According to hybrid DFT (HSE06), In2SnI4 (space group C2/m) (at 1 GPa) has a volume of 38 Å³ per atom.

At the PET-OMat-S (machine-learned potential) level, LuSH (space group P-6m2) shows a volume of 14 Å³ per atom.

According to DFT (r2SCAN), Ti6AuAs2 (space group P-62m) has a density of states within about 0.2 eV of the Fermi level of 0.646 states/eV per atom.

At the PET-OMat-S (machine-learned potential) level, RbLiWO4 (space group I-4) shows a shear modulus (Hill average) of 12.45 GPa, a Young's modulus (Hill average) of 30.67 GPa, an elastic constant C11 of 45.86 GPa, an elastic constant C12 of 10.71 GPa, an elastic constant C13 of 11.29 GPa and an elastic constant C33 of 22.22 GPa.

At the HISS level, CuPN2 (space group I-42d) (-3.6% uniaxial strain along [001]) shows a calculated band gap of 3.9 eV.

According to hybrid DFT (HSE06), RhCu (space group P4mm) (on the lattice of PtCu) has a density of states within about 0.2 eV of the Fermi level of 0.844 states/eV per atom.

According to DFT-PBEsol, AlNiCu (space group Imma) has a lowest optical phonon at the zone centre (negative if imaginary) of -57.90 cm⁻¹.

According to SOGGA, Ta3Au2 (space group I4/mmm) has a calculated band gap of 0.0 eV.

According to r2SCAN+D3(BJ), SrBi2O4 (space group R-3m) has a calculated band gap of 2.6 eV.

According to hybrid DFT (HSE06), Sn5SSe3Te (space group I4mm) (on the lattice of Pb5SSe3Te) has a calculated smallest direct gap of 0.516 eV.

According to MS-PBEl, VPd3Cu2 (space group P4/mmm) has an energy of formation of -0.2 eV per atom.

At the GFN1-xTB (tight binding) level, Ge5Si2C (space group P3m1) (+1.5% uniaxial strain along [11-20]) shows a density of states within about 0.2 eV of the Fermi level of 0.184 states/eV per atom, an energy relative to the unstrained cell of 0.650 meV/atom and a uniaxial stress, positive in tension of 0.718 GPa.